formula & case & method & remark & result \\
\hline
reaction cyclo[C(C(C)(CH2))CHCHC(CO)CHCH]* → cyclo[C(C(C)(CH2))CHCHCCHCH]* + CO* on Ru(10-11) & - & optB88-vdW//rev-vdW-DF2 & the same calculation in rev-vdW-DF2 missed its lab check & transition-state energy relative to the adsorbed reactant 0.99 eV \\
the reaction Mo(N(CH3)2)4* → Mo(CH3NCH2)(N(CH3)2)3* + H* on Mo(110) precovered with 11.4 O per nm² & 1.75 nm² cell & r²SCAN+rVV10//rev-vdW-DF2 & the same calculation in rev-vdW-DF2 missed its lab check on clean surfaces' barriers; includes a transfer of charge that depends on the cell, and is probably overstated; an adsorbed state may be short-lived; it may split as it lands; the layer has a lower arrangement that the search missed & transition-state energy relative to the adsorbed reactant 0.66 eV \\
elementary step *SiO → *O + *Si on Rh(111) & - & r²SCAN+rVV10//rev-vdW-DF2 & the same calculation in rev-vdW-DF2 missed its lab check; the slab's lower magnetic state isn't used & transition-state energy relative to the adsorbed reactant 1.13 eV; apparent activation barrier, referenced to the gas-phase reactant -2.26 eV \\